Ba2SrCaTe4 (P2/m, No. 10) by vdW-DF (remark: doubtful: it includes the strain energy of another functional's geometry) → ΔH_mix relative to BaSrTe2 (R-3m) and BaCaTe2 (R-3m) 4.735 meV per atom